DFT (r2SCAN) gives the Ag-Sn compound Ag3Sn (No. 139) a net magnetization of 0.0 μB/atom. an optimally tuned hybrid (PBE-based, with a spin-orbit correction) gives Al2GeTe (No. 122) an offset of the lowest direct gap above the band gap, calculated with the optimally tuned hybrid of 0.00 eV. r2SCAN+rVV10 gives a (20-3) slab of NbI3Cl (No. 12) an E_surf of 0.2 J/m². DFT (r2SCAN) gives a (0001) slab of Li-Ca-Cu compound Li2Ca2Cu15 (No. 166) an E_surf of 1.3 J/m². r2SCAN+rVV10 gives LiSrSb2 (lithium strontium antimonide) (No. 129) a formation energy of -0.8 eV per atom. DFT (r2SCAN) predicts that a (111) slab of Ag2CdSiSeS3 (No. 8) has an E_surf of 0.4 J/m². r2SCAN+U gives Li2NiMn3O8 (lithium nickel manganese oxide) (No. 166) a formation energy of -1.9 eV per atom. r2SCAN, for the best-conducting or the mean polarisation predicts that the Ta-Pd compound TaPd (No. 129) (remark: above a zero of ε1 at 0.93 eV that is too damped to count) has an energy ħω_pl of the lowest plasma resonance (highest-conductivity or mean polarisation) of 13.03 eV. r2SCAN+rVV10 gives a (011) slab of perfluoroethane (C2F6) (No. 12) an E_surf of 0.1 J/m². AMSET without the carriers' screening of phonons (r2SCAN's bands fitted to HSE06's, with spin-orbit coupling) gives CsAl(SeO4)2 (No. 147) a relative contribution of polar optical phonons to electron scattering in the pure crystal at 600 K of 99 %, an AMSET peak σS² along the most favourable axis divided by σS² along the least favourable axis at equal n-type doping and 600 K of 2.0, a maximum n-type power factor along the best axis at 600 K (AMSET) of 1.3 μW/(cm K²), an n-type electrical conductivity from AMSET at a carrier density of 10¹⁹ cm⁻³ and T = 600 K of 6 S/cm and a μ_e (n = 10¹⁹ cm⁻³, 600 K, AMSET) of 4 cm2/V·s. DFT (r2SCAN) predicts that Sr14Sn3As12 (strontium tin arsenide) (No. 146) has a formation energy of -1.2 eV per atom. MPB, on r2SCAN+rVV10 with the gap of HSE06 gives Sr5Mo2N7 (strontium molybdenum nitride) (No. 2) a lower wavelength bound of a waveguide's anomalous-dispersion regime of 824 nm. DFT (r2SCAN) predicts that Hf3GaC2 (hafnium gallium carbide) (No. 194) has a formation energy of -1.0 eV per atom. DFT (r2SCAN) predicts that the Sc-Pd-Cu compound Sc4Pd3Cu (No. 123) has a relative width of the superconducting gap distribution on the Fermi surface in r2SCAN, with any spin-orbit coupling correction of 375 %, an intrinsic London penetration depth from r²SCAN, with any correction for spin-orbit coupling of 43 nm, a clean-limit coherence length (r2SCAN, with any SOC correction) of 4900 nm, a λ × mean-squared phonon energy from r2SCAN (SOC correction included, if any) of 84 meV², a logarithmic average phonon frequency ω_log in r2SCAN, including any spin-orbit correction of 10.2 meV and a clean-limit depairing current density of 1.1 MA/cm². r2SCAN+rVV10 gives MgHgZn2Te4 (magnesium mercury zinc telluride) (No. 121) a V/N of 31 Å³ per atom. DFT (r2SCAN) predicts that the Ho-Ni-Sn compound Ho3Ni2Sn3 (No. 63) has a bulk modulus B of 93 GPa. r2SCAN+rVV10 predicts that the (101) surface of Li2Pt2Sn (P-1) has an E_surf of 1.2 J/m². DFT (r2SCAN) predicts that columbite-type magnesium metavanadate has a theoretical electronic band gap of 2.5 eV. hybrid DFT (HSE06) gives YMo2SbO9 (No. 15) a theoretical minimum vertical gap between the valence and conduction bands of 4.21 eV. As measured, Sr3Ga3NbSi2O14 (P321) has a density of 4.65 g/cm³ (langasite type, single crystal, 298 K). DFT (r2SCAN) predicts that langasite-type SNGS has a ρ of 4.63 g/cc, a ΔE vs. competing phases of -15 meV/atom and an E_coh of 5.91 eV per atom. hybrid DFT (HSE06) predicts that potassium tetraselenoantimonate (K3SbSe4) (No. 161) has a theoretical minimum vertical gap between the valence and conduction bands of 2.39 eV. DFT (r2SCAN) gives a (201) slab of Ti3GeO8 (No. 10) a valence band maximum below the vacuum level of 7.8 eV. DFT (r2SCAN) gives the Mg-Ag-In compound MgAgIn14 (No. 123) a shear modulus of 7 GPa and a Young's modulus of elasticity of 21 GPa. r2SCAN+DMFT at 600 K with a fixed double counting gives Fe3GaSi2 (iron gallium silicide) (No. 191) a visible light transmittance of a 10 nm metal film (DMFT) of 33 %, a paramagnetic gap from the DMFT optics calculation of 0.0 eV, a ratio of DMFT to DFT optical spectral weight up to 0.5 eV of 71 %, a DMFT absorption coefficient at 5000 nm of 33.5 per μm, a reflectivity at 5000 nm (DMFT) of 85 % and a solar-weighted absorptance of a smooth, flat surface from dynamical mean-field theory of 46.1 %. DFT (r2SCAN) gives Sr2Pd4As3 (strontium palladium arsenide) (No. 119) a ρ of 7.32 g/cc, a ΔE vs. competing phases of -7 meV/atom, an E_coh of 4.07 eV per atom and a DOS at the Fermi level of 0.37 per eV per atom. DFT (r2SCAN) gives Zn3Al2Te6 (zinc aluminum telluride) (No. 146) a ρ of 5.04 g/cc, a ΔE vs. competing phases of 18 meV/atom and an E_coh of 2.85 eV per atom. r2SCAN+rVV10 predicts that CeHf7O16 (cerium hafnium oxide) (No. 1) has a ρ of 10.01 g/cc, a ΔE vs. competing phases of 40 meV/atom and an E_coh of 7.84 eV per atom. DFT (r2SCAN) gives TiIrSi (titanium iridium silicide) (No. 62) a phonon-limited resistivity at 300 K along the most conductive direction (r2SCAN) of 127.49 micro-ohm cm. DFT (r2SCAN) predicts that a (010) slab of HfTiN (hafnium titanium nitride) (No. 31) has a work function φ of 3.3 eV. hybrid DFT (HSE06) predicts that smithsonite (zinc carbonate) has a theoretical minimum vertical gap between the valence and conduction bands of 6.82 eV. DFT (r2SCAN) gives a (20-1) slab of Ho2W2C3 (holmium tungsten carbide) (No. 12) a work function φ of 2.6 eV. r2SCAN+U with the gap of HSE06, with independent particles predicts that NiIrSbO6 (No. 102) has a film extinction coefficient at 248 nm of 0.60 and a n (film, λ = 248 nm) of 2.23.